DFT results

CoNiPd2 (P-6m2, #187) was studied in r2SCAN, where its atomic volume equals 13 Å^3/atom.
Within HSE06, AlGa3N4 (P63mc, #186) is found to have an atomic volume of 11 Å^3/atom.